Computed values

- SrPbNb2O6 [I-42m]: MACE-MPA-0 (machine-learned potential) heat of formation -2.50 eV per atom
- MnFeNi$_6$ [P4/mmm]: r2SCAN meta-GGA (remark: doubtful: it includes the strain energy of another functional's geometry) heat of formation -0.18 eV per atom
- cubic Pb$_2$LuNbO$_6$: PBE+rVV10L (remark: doubtful: it includes the strain energy of another functional's geometry) heat of formation -2.39 eV per atom
- Mg$_2$Cd$_4$BeSe$_7$ [R3m]: PET-MAD-S 1.6 (machine-learned potential) heat of formation -0.94 eV per atom
- TaRuC2 [P-6]: DFT (PBEsol) heat of formation 0.40 eV per atom
- Ga$_4$P$_2$AsSb [Cm]: PBE+D3(BJ) (remark: doubtful: it includes the strain energy of another functional's geometry) heat of formation -0.25 eV per atom
- Pd$_4$Co$_2$Si$_3$ [Amm2]: PET-OMat-S (machine-learned potential) heat of formation -0.56 eV per atom
- Sc$_3$YN [Pm$\bar{3}$m]: DFT-LDA heat of formation -0.72 eV per atom
- KY$_3$S$_3$TeSe [P$\bar{6}$]: DFT (PBEsol) heat of formation -1.32 eV per atom
- YSc$_2$InN$_4$ [I$\bar{4}$m2]: PET-OMat-S (machine-learned potential) heat of formation -1.31 eV per atom
- AgS4Cl [I41/amd]: PET-OMat-S (machine-learned potential) heat of formation 0.24 eV per atom
- Zr$_4$S$_5$Se$_3$ [Cm]: DFT (PBEsol) heat of formation -1.48 eV per atom